Simulation summary

| Formula | Case | Theory | Remark | Result |
|---|---|---|---|---|
| Si<sub>4</sub>O<sub>5</sub>N<sub>2</sub>/Si(001) interface | Si atom (bonded to 2 O at 1.62 to 1.63 Å and 2 Si at 2.37 to 2.42 Å; bonded to the added O; 0.9 Å into the Si from the interface) at a regular Si-Si bond with added O (charge 0; 0.9 Å into the Si from the interface) in a stack | PBEsol ΔSCF on HSE06 geometries | atoms' shifts narrowly missed their lab check; one small model of the interface; the frozen core made Si's shifts 12% too large in test molecules | core-level Si 2p binding-energy shift (relative to the mean line inside the Si without the defect) 1.67 eV; initial-state part of the Si 2p shift (relative to the mean line inside the Si without the defect) 1.03 eV; final-state (screening) part of the Si 2p shift (relative to the mean line inside the Si without the defect) 0.64 eV |
| (001)-oriented monoclinic HfO<sub>2</sub> on amorphous SiO<sub>2</sub> | Si atom (bonded to 4 O at 1.58 to 1.73 Å; 2.6 Å from the defect's centre; 0.7 Å into the amorphous SiO2 from the interface) at an O vacancy (charge +2; 1.9 Å into the amorphous SiO2 from the interface) in a stack | r2SCAN ΔSCF on HSE06 geometries | atoms' shifts narrowly missed their lab check; one small model of the interface; includes a wider rearrangement of the stack; the frozen core made Si's shifts 12% too large in test molecules; not converged with the cell's size | core-level Si 2p binding-energy shift (relative to the same atom without the defect) 0.66 eV |
| SiO2 on Si(001) | Si atom (bonded to 3 O at 1.58 to 1.59 Å and 1 F at 1.68 Å; bonded to the added F; 1.4 Å into the amorphous SiO2 from the interface) at a regular Si-Si bond with added F (charge +1; 0.2 Å into the amorphous SiO2 from the interface) in a stack | PBEsol ΔSCF on HSE06 geometries | atoms' shifts narrowly missed their lab check; one small model of the interface; a final state kept from drawing electrons into an empty level; the frozen core made Si's shifts 12% too large in test molecules; includes this model's interface dipole | core-level Si 2p binding-energy shift (relative to the mean line inside the Si without the defect) 5.03 eV; initial-state part of the Si 2p shift (relative to the mean line inside the Si without the defect) 3.14 eV; final-state (screening) part of the Si 2p shift (relative to the mean line inside the Si without the defect) 1.89 eV |
| HfO2/SiO2 on Si0.75Ge0.25(001) strained to Si | Si atom (bonded to 1 H at 1.49 Å, 2 O at 1.63 Å and 1 Ge at 2.46 Å; bonded to the added H; 0.5 Å into the amorphous SiO2 from the Si0.75Ge0.25/SiO2 interface at the channel's upper face) at interstitial H (charge 0; spin moment 1 μB; 1.4 Å into the amorphous SiO2 from the Si0.75Ge0.25/SiO2 interface at the channel's upper face) in a stack | PBEsol ΔSCF on HSE06 geometries | atoms' shifts narrowly missed their lab check; one small model of the interface; the alloy is an ordered stand-in; the mean of any spin-split line; the frozen core made Si's shifts 12% too large in test molecules; includes this model's interface dipole | core-level Si 2p binding-energy shift (relative to the mean line inside the Si0.75Ge0.25 without the defect) 1.82 eV |